First-principles data

Sc2ZrCoCu2Al3 in Amm2
functional: HISS+SOC
density of states N(E) averaged over approximately E_F ± 0.4 eV: 0.523 states/eV per atom

RhNi3Si2(010) slab in Pmc21, 20.7 Å film
functional: hybrid DFT (HSE06)
remark: doubtful: it includes the strain energy of another functional's geometry
surface energy: 2.3 J m⁻²

ZnGePAs in Cc, (010) surface, 15.7 Å film
functional: OFR2
E_vac − E_CBM: 4.4 eV

TaCoNiSi3(11-20) slab in R3m, 5.8 Å film
functional: hybrid DFT (HSE06)
remark: doubtful: it includes the strain energy of another functional's geometry
surface energy: 2.2 J m⁻²

Ti2NbAl9 in Immm, neutral missing titanium atom, 36-atom cell
functional: DFT (r2SCAN)
remark: doubtful: the average over energy may be far from the value at the Fermi level itself, and can even change the other way
density of states N(E) averaged over approximately E_F ± 0.4 eV: 0.340 states/eV per atom

WMo3S2Te6 in P3m1, Sb substituting for Te (site 5 of 6), 1 in 18
functional: hybrid DFT (HSE06)
calculated highest occupied to lowest unoccupied eigenvalue gap: 0.000 eV

LaPtAuAl2, (100) film, about 9 Å thick (on the ordered crystal's own axes), with Mg for the outermost Al
functional: DFT (r2SCAN)
workfunction: 3.6 eV

Cs2PdSb2(010) slab in Cmcm, 15.1 Å film
functional: PET-OMat-S (machine-learned potential)
surface energy: 0.1 J m⁻²

LaCO in C2/m
functional: DFT (PBEsol)
unit cell dimension a: 7.013 angstrom
b lattice parameter: 3.966 angstrom
unit cell dimension c: 7.261 angstrom

Co6Ni7Cu in P3m1, Zn substituting for Co (site 1 of 6), 16.7% Zn
functional: PBEsol+SOC
density of states N(E) averaged over approximately E_F ± 0.4 eV: 1.135 states/eV per atom
total spin magnetic moment of the cell: 11.66 μ_B
highest spin moment of any atom: 1.707 μ_B
maximum absolute local orbital moment: 0.074 μ_B

Fe5Sb4 in I4/m, neutral Sb vacancy, 27-atom cell, Fe-rich
functional: MACE-MPA-0 (machine-learned potential)
energy of formation: 1.9 eV

Ag7Cu(110) slab in P4/mmm, 6.1 Å film
functional: DFT (PBEsol)
remark: doubtful
density of states N(E) averaged over approximately E_F ± 0.2 eV: 0.335 states/eV per atom

Rh8Al in I4/mmm, (110) surface, 11.3 Å film
functional: DFT (PBEsol)
workfunction: 5.1 eV

TiTaW2 in F-43m
functional: DFT (PBEsol)
B_0: 236 GPa

MoRh2Zn(110) slab in P4/mmm, 7.9 Å film
functional: DFT-LDA
remark: doubtful: it includes the strain energy of another functional's geometry
surface energy: 2.7 J m⁻²

Hf2FePtSb2(110) slab in I-42d, 8.8 Å film
functional: vdW-DF-cx
remark: doubtful: it includes the strain energy of another functional's geometry
surface energy: 2.0 J m⁻²

Zr3Fe2Rh, (110)-oriented film, about 9 Å thick ({110} on the underlying cubic axes), with Co for the outermost Fe
functional: DFT (PBEsol)
net spin moment: 0.0 μB/atom

VIr3 in Pm-3m, Ru substituting for Ir, 1 in 24
functional: SevenNet-l3i5 (machine-learned potential)
substitution energy: 0.3 eV

HgP2(11-20) slab in Cm, 6.7 Å film
functional: hybrid DFT (HSE06)
remark: doubtful: it includes the strain energy of another functional's geometry
surface energy: 0.4 J m⁻²

YbCu4Cd in F-43m, neutral hydrogen at an interstitial site, 24-atom cell
functional: DFT (PBEsol)
remark: doubtful: the average over energy may be far from the value at the Fermi level itself, and can even change the other way
density of states N(E) averaged over approximately E_F ± 0.4 eV: 1.943 states/eV per atom

CoNi3Mn4 in Im-3m
functional: PET-OMat-S (machine-learned potential)
V/N: 12 Å3/atom

IrPS3Se in C2/m
functional: DFT-LDA
hole conductivity effective mass (directional harmonic mean): 1.067 m_e

Sc6IrAg5 in Immm, Mg substituting for Ag (site 1 of 3), 1 in 10
functional: DFT (r2SCAN)
unit cell dimension a: 4.768 angstrom
b lattice parameter: 6.843 angstrom
unit cell dimension c: 14.32 angstrom
average of the 14 shortest interatomic distances from the doping site: 3.127 angstrom
relative change in volume per atom: 0.880 %

MgCd4SeTe4 in Cm, substitutional phosphorus on the tellurium site (site 3 of 4), 1 in 12
functional: DFT (r2SCAN)
substitution energy: 2.0 eV